First-principles data

Hf5TaFe4(110) (space group P4/mmm, tetragonal), slab thickness = 6.6 Å by r2SCAN (remark: doubtful) → magnetic moment 0.39 μB/atom